First-principles data

DFT-r2SCAN predicts that SmBi3O6 (R3) has a bulk elastic modulus of 62 GPa. DFT-HSE06 gives LaTaON2 (P1) a calculated E_gap of 2.27 eV. As measured, LaTaON2 (perovskite) has an optical gap of 2.0 eV (powder, 298 K, diffuse reflectance onset). DFT-r2SCAN predicts that the TaBeZn (110) surface (Imma) has a surface energy σ of 2.56 J m⁻². DFT-r2SCAN predicts that Li7Ti11O24 (C2/m) has a maximum local magnetic moment of 0.34 μ_B, a magnetisation μ0M of 0.00 T and an absolute DOS spin polarization at EF of 4 %. DFT-r2SCAN predicts that the Hf2ZnAl3 (21-30) surface (P6_3/mmc) has a surface energy σ of 1.87 J m⁻². DFT-r2SCAN gives ZrGa (Fm-3m) a crystal density of 6.46 g/cc, an E_coh per atom of 4.64 eV/atom and a Fermi-level density of states of 0.666 per eV per atom. r2SCAN+rVV10 gives BiIn3Te2 (P-3m1) a net magnetization of 0.00 μB per atom. r2SCAN+rVV10 gives C2HN7O6 (P2_1/c) a shear modulus μ of 9 GPa and an elastic modulus (E) of 22 GPa.